r²SCAN run on Mg3Sr2O5 in #71 finished: length of lattice vector a = 3.381 Å, b-axis lattice constant = 4.110 Å, c-axis lattice parameter = 18.57 Å, crystallographic density Dx = 4.223 g/cc, mean nearest-neighbour (NN) spacing = 2.138 Å, average bond length from Sr to its 8 closest atoms = 2.669 Å
AM05 run on Ga2Al4P3Sb3 in P-4m2 finished: volume per atom = 24 Å³ per atom